cubic rocksalt (B1) Al0.75Sc0.25N doped with hafnium on 6.25% of the cation sites, charge-balanced by vacancies on 2.08% of the cation sites (fully relaxed, single Al32Sc12Hf3N48 SQS) was studied in r²SCAN (remark: the same calculation in r2SCAN+rVV10 missed its lab check), where its relative energy with respect to the wurtzite phase equals 154.7 meV per formula unit.

Within HSE06 on r2SCAN+rVV10 geometries, zb-Al0.75Sc0.25N:Hf with Hf on 12.5% of cation sites and compensating cation vacancies on 4.17% (fully relaxed, single Al28Sc12Hf6N48 SQS) (remark: not checked against measurements) is found to have a relative energy with respect to the wurtzite phase of 160.9 meV per formula unit.

Within r²SCAN, zinc blende AlN with Ca on 4.17% of the cation sites and O on 4.17% of the anion sites (stress-free, one quasi-random Al46Ca2N46O2 cell) (remark: not checked against measurements) is found to have a relative energy with respect to the wurtzite phase of 56.3 meV per formula unit.

Within LDA, rock-salt Al0.75Sc0.25N doped with 2.08 at.% In (cation basis) (fully relaxed, single Al35Sc12InN48 SQS) (remark: the same calculation in r2SCAN+rVV10 missed its lab check) is found to have a relative energy with respect to the wurtzite phase of 73.7 meV per formula unit.

Within GGA-PBEsol, rock-salt AlN doped with 25 at.% Lu (cation basis) (fully relaxed, single Al36Lu12N48 SQS) (remark: the same calculation in r2SCAN+rVV10 missed its lab check) is found to have a relative energy with respect to the wurtzite phase of 207.5 meV per formula unit.

zinc blende GaN doped with 33.3% Sc on the cation sites (fully relaxed, single Ga32Sc16N48 SQS) was studied in LDA (remark: not checked against measurements), where its relative energy with respect to the wurtzite phase equals 26.7 meV per formula unit.

a zb-GaN supercell with Zn substituted at 12.5% of the cation positions and 4.17% of the N positions emptied to compensate (fully relaxed, single Ga42Zn6N46 SQS) was studied in HSE06 on r2SCAN+rVV10 geometries (remark: not checked against measurements), where its relative energy with respect to the wurtzite phase equals 37.6 meV per formula unit.

zinc blende AlN with Y on 8.33% of the cation sites (stress-free, one quasi-random Al44Y4N48 cell) was studied in GGA-PBEsol (remark: not checked against measurements), where its relative energy with respect to the wurtzite phase equals 56.8 meV per formula unit.

B-doped layered hexagonal AlN (4.17% of cation sites, layers held flat) (fully relaxed, single Al46B2N48 SQS) was studied in r2SCAN+rVV10 (remark: not checked against measurements), where its relative energy with respect to the wurtzite phase equals 255.7 meV per formula unit.

Within LDA, Mg+Ti co-substituted AlN in the zinc blende structure (cation site fractions: Mg 4.17%, Ti 4.17%) (fully relaxed, single Al44Mg2Ti2N48 SQS) (remark: not checked against measurements) is found to have a relative energy with respect to the wurtzite phase of 58.5 meV per formula unit.

Within r2SCAN+rVV10, La-doped layered hexagonal GaN (4.17% of cation sites, layers held flat) (fully relaxed, single Ga46La2N48 SQS) (remark: not checked against measurements) is found to have a relative energy with respect to the wurtzite phase of 469.0 meV per formula unit.

Mg/Hf co-doped rocksalt AlN with 16.7% Mg and 16.7% Hf on the cation sites (fully relaxed, single Al32Mg8Hf8N48 SQS) was studied in LDA (remark: the same calculation in r2SCAN+rVV10 missed its lab check), where its relative energy with respect to the wurtzite phase equals 27.7 meV per formula unit.